## TaNb2Mo3 in Cmmm, no. 65
PET-OMat-S (machine-learned potential) results
remark: without LO-TO splitting
top optical phonon: 228 cm⁻¹